First-principles data

Crystal  Case  Functional  Remark  Result
slab model of the orthorhombic Pca21 HfO$_2$ (011) surface (free-standing, 6 cation layers)  polarization along c, 1 F⁻ adsorbed on the positive surface and 1 O replaced by F on the negative surface per 37 Å² cell  HSE06 on r2SCAN+rVV10 geometries  not checked against measurements; the k-mesh can miss a band edge  ionization potential of the positively poled surface 8.98 eV; IP on the negative side of the polarization 6.89 eV; χ (P⁺ surface) 3.63 eV; depth of the conduction band minimum below the vacuum level of the negative polar face 1.54 eV; calculated band gap (counting any surface states) 5.35 eV
slab model of the orthorhombic Pca21 Hf$_{0.5}$Zr$_{0.5}$O$_2$ (100) surface (free-standing, 6 cation layers)  P ∥ c, alternating Hf/Zr planes, 1 H$_2$O(ads)/26 Å² on each face  HSE06 on r2SCAN+rVV10 geometries  not checked against measurements; sensitive to the arrangement of H; the k-mesh can miss a band edge  ionization potential of the positively poled surface 7.66 eV; IP on the negative side of the polarization 7.87 eV; χ (P⁺ surface) 2.13 eV; depth of the conduction band minimum below the vacuum level of the negative polar face 2.34 eV; calculated band gap (counting any surface states) 5.53 eV
a free-standing (100) film of 2 cation layers cut from monoclinic (P21/c) ZrO2  bare  HSE06 on r2SCAN+rVV10 geometries  this method missed its lab check; the k-mesh can miss a band edge  bulk-referenced ionization potential (average of the two surfaces) 8.25 eV